formula	space group	case	functional	remark	result
non-crystalline In–Ga–Zn oxide with [In]:[Ga]:[Zn] = 3:2:1	-	O atom (bonded to 2 In and 2 Ga; 2.44 Å from the defect) at an O vacancy holding two H (charge 0; as two H on metals; the missing O was bonded to 1 In and 2 Ga; nearest metals Ga at 2.1 Å, In at 2.1 Å, Ga at 2.4 Å, Ga at 3.2 Å and In at 3.7 Å)	LAK on r2SCAN geometries	such values missed their lab check; a learned potential made the glass	¹⁷O quadrupole coupling constant (C_Q) 2.70 MHz
amorphous SiO2 with 4.1 OH per nm²	-	band of the O-H stretch of OH bonded to Hf (the higher in wavenumber of 2 such; one mode per cell) at the reacting site after the step O-H* + O-Hf(OH)3* → (O)2Hf(OH)2* + H2O (earlier: HfCl4 binds at O-H and loses Cl as HCl, then H2O replaces the grafted group's Cl with OH, releasing HCl (three times)), 1.5 nm² cell	rev-vdW-DF2	not checked against measurements; one small patch, and a learned potential made the glass; the product may have lower forms	IR intensity per cell from the dynamic dipole normal to the surface 180 km/mol
clean β-Ga2O3(010) surface	-	F atom (in F4Mo; bonded to Mo, and to Ga of the surface; F-Mo 1.99 Å, F-surface Ga 1.94 Å) of reacted MoF6 (split into F4Mo (on Ga and O) and 2 × F (on Ga)), coverage = 0.73/nm2	HSE06 ΔSCF on r2SCAN+rVV10 geometries	not checked against measurements; the surface is metastable, as it has a lower form; other products may be lower; less sure, as electrons probably drifted into a level that the hole pulls down	F 1s binding energy minus that of F bonded to Mo in gaseous MoF6 -1.42 eV
breaking of the Ti-O bond by HCl(aq) in titanium silicate modeled as the cluster TiF3-OSi(OH)3	-	1 M pre-complexed etchant, +3 explicit H2O, new metal-ligand bond forms first	LC-ωPBE-D3(BJ)/SMD//B3LYP-D4	this method missed its lab check; includes the metal's uptake of water; the metal may hold too few waters; forms with a further bridge, which can be much lower, were left out	Gibbs free energy of the reactant complex relative to the separated reactants at 25 °C -26.0 kJ mol⁻¹; Gibbs free energy of the first transition state (Ti-Cl bond formation) relative to the separated reactants at 25 °C 8.5 kJ mol⁻¹; free energy of intermediate 1 (bond not yet cleaved, new ligand other than water bound to the metal) at 25 °C with respect to the separated reactants -22.6 kJ mol⁻¹; Gibbs free energy change from the isolated reactants to the second transition state (hydrogen transfer) at 25 °C -17.7 kJ mol⁻¹; Gibbs free energy of the second intermediate (bond intact, new non-water ligand on the metal) relative to the separated reactants at 25 °C -21.2 kJ mol⁻¹; Gibbs free energy change from the separated reactants to the product complex at 25 °C -21.8 kJ mol⁻¹
GaN	-	Zn–Zn complex (Zn_Ga–Zn_Ga), charge 0, spin 1, about Cs symmetry, nucleus: N with 3 Ga at 1.92 to 1.94 Å and 1 Zn at 2.02 Å, 3.21 Å from the atom with the most spin, mean of 2 alike	DD-PBE0 on HSE06 geometries	probably depends on the cell's size; the sign means little, as η is near 1	¹⁴N NQCC 0.37 MHz
adsorbate-free RuAl(110)	-	ordered monolayer of the sulfonic acid C8H18O3S (R-SO3H → RSO3* + ½ H2, R = octyl), surface density 3.99 molecules per nm², 1 in each cell	rev-vdW-DF2	not checked against measurements; r2SCAN+rVV10's magnetism here may be an artefact	per-molecule reaction energy ΔE_r (from the uncoated surface and gaseous reactant, ΔE_r < 0 favorable) -2.22 eV; ΔE_rxn per unit area (vs uncoated surface + gas, negative if exothermic) -8.8 eV/nm²; bare-substrate work function 4.96 eV
N on Si's site with added H near the interface of Si2N2O on Si(001)	-	3.9 Å into the Si from interface 1	HSE	one site in one model	net magnetic moment (spin only) in charge state +1 1 Bohr magnetons; largest atomic Hirshfeld spin population, on Si, charge state +1 0.54 Bohr magnetons
HfN	Fm-3m	in shear on (110) along [1-10], other stresses relaxed	r²SCAN	-	strain energy at 1.4% shear strain 1.9 meV per atom; strain energy at 3.5% shear strain 11.4 meV per atom; strain energy at 7% shear strain 43.9 meV per atom
amorphous In-Ga-Zn oxide (In:Ga:Zn = 2:3:1)	-	O atom (bonded to 2 In, 1 Ga and 1 Zn; 3.10 Å from the defect) at an O vacancy (charge +2; the missing O was bonded to 2 In and 2 Ga; nearest metals Ga at 2.4 Å, In at 2.5 Å, Ga at 2.6 Å, In at 2.9 Å and In at 3.6 Å)	HSE06 on r2SCAN geometries	such values missed their lab check; a learned potential made the glass	¹⁷O quadrupole coupling constant (C_Q) -2.64 MHz
O-deficient site (V_O) with added N close to the a-La2O3/a-SiO2 interface	-	0.5 Å from interface 1 on the amorphous La2O3 side	r²SCAN	one site in one model; not checked against measurements	passivation reaction energy referenced to N2 molecules, with the Fermi level at mid-gap of amorphous La2O3 (negative = exothermic) -1.12 eV; passivation energy relative to NH3 less 3/2 H2, E_F at midgap of amorphous La2O3 (negative if exothermic) -0.13 eV
decomposition of surface-bound SiCl4 to surface-bound SiCl3 and Cl on Si-terminated IrSi(011) (b < a < c) bearing an Ir precoverage of 19.1 per nm²	-	slab area 1.57 × 10⁻¹⁴ cm² per cell	rev-vdW-DF2	-	d_TS(Cl-Si), breaking bond 2.15 angstrom; absolute value of the transition-state imaginary frequency, frozen slab 89 cm^-1; net Bader charge of the adsorbate at the transition state 0.02 e; ZPE(TS) − ZPE(reactant state) -0.02 eV
amorphous GaZnO_x (Ga/Zn = 1/1)	-	O atom (of a hydroxyl; neighbours Ga at 1.88 Å (which has 5 O), Zn at 2.12 Å (4 O); H at 0.970 Å; 0.97 Å from the defect) at interstitial H (charge +1; as a hydroxyl; nearest metals Ga at 2.4 Å, Zn at 2.7 Å, Ga at 2.8 Å, Zn at 2.8 Å and Ga at 3.4 Å)	r2SCAN ΔSCF	a learned potential made the glass; without the cell's charged background, about 0.2 eV higher per unit of positive charge	O 1s core-level binding energy shift relative to the O average in the defect-free film 1.69 eV